{"compound": "InGa₃Se₃S", "space_group": "No. 156", "system": "+2.4% biaxial strain in the (0001) plane", "method": "SevenNet-l3i5+D3(BJ) (machine-learned potential)", "elastic strain energy [meV per atom]": 8.770, "average in-plane normal stress (+ tensile, − compressive) [GPa]": 2.245}
{"compound": "Ti₂CrN₃", "space_group": "No. 164", "system": "+6.75% shear strain between [1-100] and [0001]", "method": "PET-OMat-S (machine-learned potential)", "elastic strain energy [meV per atom]": 19.62, "shear stress σ_s [GPa]": 10.22}
{"compound": "Hf₂Ti₂S₄TeSe₃", "system": "freestanding sheet, +1.5% uniaxial strain along a shortest lattice vector, other dimensions held", "method": "DFT (r2SCAN)", "elastic strain energy [meV per atom]": 1.712, "uniaxial stress (tension positive) [N/m]": 1.056}
{"compound": "NaAlTe₂", "space_group": "No. 140", "system": "-0.5% biaxial strain in the (001) plane", "method": "DFT (PBEsol)", "elastic strain energy [meV per atom]": 0.373, "average in-plane normal stress (+ tensile, − compressive) [GPa]": -0.282}